Calculated properties

crystal  symmetry  system  method  result
HfFe4Si3  P4/mmm, no. 123  -  r²SCAN-L  density of electronic states g(E) within roughly 0.2 eV on either side of the Fermi level 0.356 states/eV per atom
Na3VS2Se2  Cmm2  -  GGA-PBEsol  computed bandgap 1.70 eV
BaSr2CaTe4  P2/m  +0.5% biaxial strain in the (100) plane  r²SCAN  lowest ω_opt(Γ) (< 0 if imaginary) 48.39 cm^-1; average ε_∞ 5.468; zero-frequency electronic refractive index (directional average) 2.338
YC  Cmcm  -  HSE  density of electronic states g(E) within roughly 0.2 eV on either side of the Fermi level 0.330 states/eV per atom; Fermi velocity averaged over the Fermi surface 5.960 10⁵ m/s
CsLiSnBr6  P312  -  PBEsol+D3(BJ)  average electron effective mass 0.71 m_0
MnCaF6  R-3m, no. 166  in the SrMnF6 lattice  RS-DDH  highest spin magnetic moment among all atomic sites 2.897 μB
ordered Ti0.2Hf0.8  R-3m, no. 166  -  HSE  density of electronic states g(E) within roughly 0.2 eV on either side of the Fermi level 0.724 states/eV per atom; spin polarization P close to the Fermi level -22.09 %; highest spin magnetic moment among all atomic sites 1.747 μB
Rb2LiBi  Cmcm  +2% biaxial strain in the (001) plane, other dimensions held  PET-OMat-S (machine-learned potential)  lowest ω_opt(Γ) (< 0 if imaginary) 33.52 cm^-1